Calculated properties

[r2SCAN] amorphous In-Ga-Zn oxide (In:Ga:Zn = 10:1:1), 12 non-hydroxyl O atoms (those within 4 Å of the defect) at interstitial H (charge +1; as a hydroxyl; nearest metals In at 2.7 Å, In at 2.7 Å, In at 2.9 Å, Zn at 3.1 Å and In at 3.1 Å) (remark: not checked against measurements; a learned potential made the glass; without the cell's charged background, about 0.2 eV higher per unit of positive charge): average O 1s XPS binding-energy shift (initial-state approximation, referenced to the same atoms without the defect) = -0.01 eV
[r2SCAN] amorphous In-Ga-Zn-O (In:Ga:Zn = 2:3:1), 11 O atoms (those within 4 Å of the defect) at an O vacancy (charge +2; the missing O was bonded to 3 In; nearest metals In at 2.2 Å, In at 2.4 Å, In at 2.7 Å, Ga at 2.8 Å and Zn at 3.3 Å) (remark: not checked against measurements; a learned potential made the glass; without the cell's charged background, about 0.2 eV higher per unit of positive charge): average O 1s XPS binding-energy shift (initial-state approximation, referenced to the same atoms without the defect) = 0.13 eV